With r²SCAN, we obtain for HfTiWSi6 in P2, no. 3 a D(E) averaged from about 0.2 eV below to about 0.2 eV above E_F of 0.237 states/eV per atom.
Calculations on NbZr3N4 in Pmmm, no. 47 with HSE yield a D(E) averaged from about 0.2 eV below to about 0.2 eV above E_F of 0.314 states/eV per atom.
With r²SCAN, we obtain for Au4Zn2Al in I4/mmm, no. 139 a D(E) averaged from about 0.2 eV below to about 0.2 eV above E_F of 0.275 states/eV per atom.
With optPBE-vdW, we obtain for NdPdGa6 in P4/mmm, no. 123 a D(E) averaged from about 0.2 eV below to about 0.2 eV above E_F of 1.051 states/eV per atom, a spin polarisation of the electronic states near the Fermi level of 67.38 % and a maximum site-projected spin moment of 3.204 μB.
Calculations on TiRuCoGa in F-43m, no. 216 (under an applied pressure of 8 GPa) with BEEF-vdW yield a D(E) averaged from about 0.2 eV below to about 0.2 eV above E_F of 0.137 states/eV per atom.
Calculations on VW2S4 in C2/m, no. 12 with r2SCAN+D3(BJ) yield a D(E) averaged from about 0.2 eV below to about 0.2 eV above E_F of 0.295 states/eV per atom, a spin polarisation of the electronic states near the Fermi level of 15.18 % and a maximum site-projected spin moment of 2.283 μB.
Calculations on MgCu4In in F-43m with LDA yield a D(E) averaged from about 0.2 eV below to about 0.2 eV above E_F of 0.448 states/eV per atom.
Calculations on TaNbMo in Imma, no. 74 with GGA-PBEsol yield a D(E) averaged from about 0.2 eV below to about 0.2 eV above E_F of 0.468 states/eV per atom, a shear modulus (VRH average) of 75.37 GPa, a Hill-averaged Young's modulus of 202.9 GPa, an isotropically averaged Drude plasma energy of 4.545 eV, a product of resistivity and electron mean free path, averaged over directions of 14.17 10⁻¹⁶ Ω m² and a Hill-averaged Poisson ratio of 0.346.
With SOGGA, we obtain for Cu2AgSn2 in P-3m1 (remark: doubtful) a D(E) averaged from about 0.2 eV below to about 0.2 eV above E_F of 0.382 states/eV per atom.
Calculations on LaPtAu2 in I4/mmm with GGA-PBEsol yield a D(E) averaged from about 0.2 eV below to about 0.2 eV above E_F of 0.414 states/eV per atom, a mean magnitude of the group velocity on the Fermi surface of 5.068 10⁵ m/s, an elastic stiffness constant C11 of 137.9 GPa, an elastic stiffness constant C12 of 124.3 GPa, an elastic stiffness constant C13 of 110.7 GPa and an elastic stiffness constant C33 of 156.1 GPa.
With GGA-PBEsol, we obtain for β-ZrSi in Cmcm (+2.4% uniaxial strain along [010]) a D(E) averaged from about 0.2 eV below to about 0.2 eV above E_F of 0.285 states/eV per atom, a mean magnitude of the group velocity on the Fermi surface of 5.146 10⁵ m/s, a strain energy per atom of 9.326 meV atom⁻¹ and a tension-positive uniaxial stress of 7.088 GPa.
Calculations on LaIrAl3 in I4mm, no. 107 (lattice fixed to that of LaIrGa3) with r²SCAN yield a D(E) averaged from about 0.2 eV below to about 0.2 eV above E_F of 0.596 states/eV per atom.
With LDA, we obtain for Si3C in R3m (at 10 GPa) a D(E) averaged from about 0.2 eV below to about 0.2 eV above E_F of 0.231 states/eV per atom and a mean magnitude of the group velocity on the Fermi surface of 9.174 10⁵ m/s.
With r2SCAN+SOC, we obtain for ReFePd in P3m1, no. 156 (lattice fixed to that of ReFeNi) a D(E) averaged from about 0.2 eV below to about 0.2 eV above E_F of 0.848 states/eV per atom.
With GGA-PBEsol, we obtain for NiCu3 in I4/mmm, no. 139 a D(E) averaged from about 0.2 eV below to about 0.2 eV above E_F of 0.466 states/eV per atom, a mean magnitude of the group velocity on the Fermi surface of 5.419 10⁵ m/s, an isotropically averaged Drude plasma energy of 6.177 eV, an intraband plasma frequency ω_p (E ∥ ab) of 6.013 eV, an ω_p ∥ c of 6.492 eV and a product of resistivity and electron mean free path, averaged over directions of 8.044 10⁻¹⁶ Ω m².
Calculations on In5N2As3 in R3m (at 3 GPa) with vdW-DF3-opt1 yield a D(E) averaged from about 0.2 eV below to about 0.2 eV above E_F of 0.105 states/eV per atom.
Calculations on TaNb3C2As2 in P3m1, no. 156 (lattice fixed to that of TaNb3C2P2) with r²SCAN yield a D(E) averaged from about 0.2 eV below to about 0.2 eV above E_F of 0.290 states/eV per atom.
With GGA-PBEsol, we obtain for Sn2AsS in R-3m, no. 166 (-3.6% strain along [11-20], no Poisson relaxation) a D(E) averaged from about 0.2 eV below to about 0.2 eV above E_F of 0.477 states/eV per atom, a mean magnitude of the group velocity on the Fermi surface of 7.160 10⁵ m/s and a tension-positive uniaxial stress of -3.688 GPa.
With LDA, we obtain for inverse Heusler Fe2CoSi in F-43m, no. 216 (biaxial ε_∥ = -0.75%, (001) plane) a D(E) averaged from about 0.2 eV below to about 0.2 eV above E_F of 0.614 states/eV per atom, a mean magnitude of the group velocity on the Fermi surface of 2.995 10⁵ m/s, a spin polarisation of the electronic states near the Fermi level of -1.86 %, a maximum site-projected spin moment of 2.444 μB, a strain energy per atom of 0.880 meV atom⁻¹ and a mean in-plane normal stress in the tension-positive convention of -1.804 GPa.
Calculations on Pt3TeS3Se2 in Cm, no. 8 with rVV10 yield a D(E) averaged from about 0.2 eV below to about 0.2 eV above E_F of 0.207 states/eV per atom, a shear modulus (VRH average) of 33.32 GPa, a Hill-averaged Young's modulus of 83.20 GPa and a Hill-averaged Poisson ratio of 0.248.
With vdW-DF3-opt2, we obtain for Ni2SnSb in P-6m2, no. 187 ((0001) biaxial strain, ε_∥ = +2.4%, ε_⊥ = 0) a D(E) averaged from about 0.2 eV below to about 0.2 eV above E_F of 0.539 states/eV per atom, a mean magnitude of the group velocity on the Fermi surface of 6.165 10⁵ m/s, a strain energy per atom of 15.46 meV atom⁻¹ and a mean in-plane normal stress in the tension-positive convention of 5.871 GPa.
Calculations on Cu2CdSnSeTe3 in Cm with GGA-PBEsol yield a D(E) averaged from about 0.2 eV below to about 0.2 eV above E_F of 0.063 states/eV per atom, a shear modulus (VRH average) of 19.92 GPa, a Hill-averaged Young's modulus of 53.18 GPa, a Hill-averaged Poisson ratio of 0.335, a longitudinal sound speed in the polycrystalline material of 3.633 km/s and a transverse acoustic velocity v_T in polycrystalline form of 1.810 km/s.
With rev-vdW-DF2, we obtain for BaSrMg4 in Imm2 a D(E) averaged from about 0.2 eV below to about 0.2 eV above E_F of 0.815 states/eV per atom.
With LDA, we obtain for ZrNiCuIn in F-43m a D(E) averaged from about 0.2 eV below to about 0.2 eV above E_F of 0.412 states/eV per atom and a mean magnitude of the group velocity on the Fermi surface of 4.076 10⁵ m/s.
With GGA-PBEsol, we obtain for AgZn2Ga in R3m, no. 160 ([1-100]–[11-20] shear strain: +1.12%) a D(E) averaged from about 0.2 eV below to about 0.2 eV above E_F of 0.275 states/eV per atom, a mean magnitude of the group velocity on the Fermi surface of 9.953 10⁵ m/s, a strain energy per atom of 0.118 meV atom⁻¹ and a τ of 0.171 GPa.
With r2SCAN+D4, we obtain for Al2B3As3Sb2 in Imm2, no. 44 (under an applied pressure of 4 GPa) a D(E) averaged from about 0.2 eV below to about 0.2 eV above E_F of 0.064 states/eV per atom.
With r2SCAN+rVV10, we obtain for VSnS3Te in P3m1, no. 156 a D(E) averaged from about 0.2 eV below to about 0.2 eV above E_F of 0.615 states/eV per atom, a spin polarisation of the electronic states near the Fermi level of 67.09 % and a maximum site-projected spin moment of 1.484 μB.
Calculations on Ag3BiSe4 in P-43m, no. 215 with HSE yield a D(E) averaged from about 0.2 eV below to about 0.2 eV above E_F of 0.267 states/eV per atom.
With mBEEF, we obtain for Ti3MoAl2 in P4/mmm, no. 123 (lattice fixed to that of Ti3MoGa2) a D(E) averaged from about 0.2 eV below to about 0.2 eV above E_F of 0.602 states/eV per atom.
Calculations on IrRh2 in P-3m1 with LDA yield a D(E) averaged from about 0.2 eV below to about 0.2 eV above E_F of 1.117 states/eV per atom and a mean magnitude of the group velocity on the Fermi surface of 5.601 10⁵ m/s.
With rVV10, we obtain for rhombohedral As (-2% strain applied along the [11-20] axis) a D(E) averaged from about 0.2 eV below to about 0.2 eV above E_F of 0.127 states/eV per atom, a strain energy per atom of 2.180 meV atom⁻¹ and a tension-positive uniaxial stress of -1.421 GPa.
Calculations on Sc3CoIn2 in P4/mmm, no. 123 (biaxial ε_∥ = +1.2%, (110) plane) with PBEsol+SOC yield a D(E) averaged from about 0.2 eV below to about 0.2 eV above E_F of 0.550 states/eV per atom, a maximum site-projected spin moment of 0.813 μB and a magnitude of the largest atomic orbital magnetic moment of 0.038 μB.